crystal & symmetry & case & functional & remark & result \\
\hline
TiCoGe₂Si₂ & R3m, #160 & - & PW91 & - & near-Fermi-level density of states (DOS, window half-width ≈ 0.2 eV) 0.386 states/eV per atom \\
rock-salt ZrC & Fm-3m & - & LDA (VWN) & - & near-Fermi-level density of states (DOS, window half-width ≈ 0.2 eV) 0.154 states/eV per atom; average Fermi velocity 5.572 10⁵ m/s \\
InGaNAs & P3m1 & +3% uniaxial strain along [0001], other dimensions held & PBE+D3(BJ) & - & near-Fermi-level density of states (DOS, window half-width ≈ 0.2 eV) 0.126 states/eV per atom; ΔE vs. the undeformed cell 9.404 meV/atom; uniaxial stress σ (positive in tension) 4.815 GPa \\
WTi₃Si₂Ge₂ & Pm, #6 & -1.2% biaxial strain in the (001) plane & DFT-r2SCAN & doubtful: the average over energy may be far from the value at the Fermi level itself, and can even change the other way & near-Fermi-level density of states (DOS, window half-width ≈ 0.2 eV) 0.440 states/eV per atom \\